formula & system & functional & remark & result \\
\hline
surface reaction CH$_{3}$O(a) → CH$_{3}$(a) + O(a) on the Si termination of hexagonal MoSi$_{2}$(10-11) & - & r2SCAN+rVV10//rev-vdW-DF2 & the same calculation in rev-vdW-DF2 missed its lab check & barrier height from the adsorbed reactant to the transition state 1.84 eV \\
surface decomposition of CH$_{3}$C(CH$_{2}$)CH$_{3}$* to CH$_{3}$C(CH$_{2}$)CH$_{2}$* + H* on the Al termination of θ-CuAl$_{2}$(001) & - & rev-vdW-DF2 & this method missed its lab check & barrier height from the adsorbed reactant to the transition state 1.17 eV; E$_{a}$,app (from the gas-phase reactant) 0.20 eV \\
N$_{2}$H$_{4}$(ads) → 2 NH$_{2}$(ads) on Mo(111) & - & r2SCAN+rVV10//rev-vdW-DF2 & the same calculation in rev-vdW-DF2 missed its lab check & barrier height from the adsorbed reactant to the transition state 0.33 eV; E$_{a}$,app (from the gas-phase reactant) -1.28 eV \\
reaction Ru(CH2CHCHCH2)(PhEt)* → Ru(CH2CHCHCH2)* + PhEt* on Ru(0001) & PhEt: ethylbenzene & rev-vdW-DF2 & this method missed its lab check & barrier height from the adsorbed reactant to the transition state 0.12 eV; E$_{a}$,app (from the gas-phase reactant) -3.27 eV \\
F atom transfer from adsorbed SiF$_{3}$ to the Si-terminated CoSi$_{2}$(111) surface, leaving SiF$_{2}$* & - & r2SCAN+rVV10//rev-vdW-DF2 & the same calculation in rev-vdW-DF2 missed its lab check & barrier height from the adsorbed reactant to the transition state 0.67 eV \\
surface reaction SiClN(C(CH$_{3}$)(NCH(CH$_{3}$)$_{2}$))(CH(CH$_{3}$)$_{2}$)(ads) → iPr-amd(ads) + SiCl(ads) on the Ni/Si termination of NiSi(111) & iPr-amd: N,N'-diisopropylacetamidinate & optB88-vdW//rev-vdW-DF2 & the same calculation in rev-vdW-DF2 missed its lab check; the surface itself rearranges & barrier height from the adsorbed reactant to the transition state 0.86 eV \\
reaction Ti(NH3)(Cp)* → Ti(NH2)(Cp)* + H* on N/Ti-terminated TiN(100) & - & rev-vdW-DF2 & this method missed its lab check & barrier height from the adsorbed reactant to the transition state 0.37 eV \\
reaction cod* → cyclo[CCH2CH2CHCHCH2CH2CH]* + H* on Ir(111) & cod: 1,5-cyclooctadiene & r2SCAN+rVV10//rev-vdW-DF2 & the same calculation in rev-vdW-DF2 missed its lab check & barrier height from the adsorbed reactant to the transition state 0.09 eV; E$_{a}$,app (from the gas-phase reactant) -2.45 eV \\
CH3CNHC* → CH3CNC* + H* on Rh(111) & - & optB88-vdW//rev-vdW-DF2 & the same calculation in rev-vdW-DF2 missed its lab check & barrier height from the adsorbed reactant to the transition state 1.42 eV \\
AlBr* dissociation to Al* and Br* on Al-terminated Al$_{3}$Ta(110) & - & optB88-vdW//rev-vdW-DF2 & the same calculation in rev-vdW-DF2 missed its lab check; the surface itself rearranges; the saddle is mainly another motion than the bond's breaking & barrier height from the adsorbed reactant to the transition state 0.14 eV \\
the reaction CuH* → Cu* + H* on Cu(111) & - & optB88-vdW//rev-vdW-DF2 & the same calculation in rev-vdW-DF2 missed its lab check & barrier height from the adsorbed reactant to the transition state 0.02 eV \\
elementary step SiH$_{4}$* + * → SiH$_{3}$* + H* on tetragonal WSi$_{2}$(112) with Si termination & - & rev-vdW-DF2 & this method missed its lab check & barrier height from the adsorbed reactant to the transition state 0.45 eV; E$_{a}$,app (from the gas-phase reactant) 0.22 eV \\
CH$_{3}$C(CH$_{2}$)NH$_{2}$* → CH$_{2}$C(CH$_{2}$)NH$_{2}$* + H* on the Mo/N-terminated β-Mo$_{2}$N(001) surface & - & RPBE//rev-vdW-DF2 & - & barrier height from the adsorbed reactant to the transition state 0.60 eV; E$_{a}$,app (from the gas-phase reactant) -0.14 eV \\
SiH$_{2}$I$_{2}$(a) → SiH$_{2}$I(a) + I(a) step on the C49-TiSi$_{2}$(021) slab terminated by Si (bulk cell with a < c < b) & - & RPBE//rev-vdW-DF2 & it probably has a faster way to split; the saddle is mainly another motion than the bond's breaking; further bonds break past the saddle; the reactant is unbound in this method, so this means little & barrier height from the adsorbed reactant to the transition state 0.28 eV \\
*SiHCl$_{2}$ → *SiCl$_{2}$ + *H on the Co/Si-terminated CoSi(100) facet & - & optB88-vdW//rev-vdW-DF2 & the same calculation in rev-vdW-DF2 missed its lab check; the top lies below the separated reactants or products & barrier height from the adsorbed reactant to the transition state 0.20 eV \\
*CH$_{3}$N → *CH$_{3}$ + *N on the Al/Ir-terminated IrAl(110) facet & - & rev-vdW-DF2 & this method missed its lab check & barrier height from the adsorbed reactant to the transition state 1.94 eV \\
W(CH$_{3}$NCH$_{2}$)_ads → W_ads + CH$_{3}$NCH$_{2}$_ads on tungsten (110) & - & RPBE//rev-vdW-DF2 & - & barrier height from the adsorbed reactant to the transition state 0.49 eV \\
the reaction Al(N(CH3)2)2Cl* → Al(N(CH3)2)Cl* + N(CH3)2* on Al/Ni-terminated NiAl(110) & - & rev-vdW-DF2 & this method missed its lab check; close to its periodic image, so may depend on the cell's size & barrier height from the adsorbed reactant to the transition state 0.79 eV; E$_{a}$,app (from the gas-phase reactant) -1.87 eV \\